Simulation summary

Compound, Space group, System, Method, Volume in PBE [Å³ per atom], Formation energy in PBE [eV per atom]
F12P2S4, C2/m, compare: mixture, PBE, 19.32, -1.942